{"formula": "Si vacancy with added 4 H near the interface of SiO2 on 4H-SiC(11-20)", "case": "d = 2.3 Å into 4H-SiC from interface 1", "xc": "HSE06 hybrid DFT", "remark": "one site in one model; not checked against measurements", "binding energy (positive if bound) relative to 4 separate atoms of interstitial H 6.8 Å into the 4H-SiC (Fermi level at the CBM of 4H-SiC) [eV]": 9.13}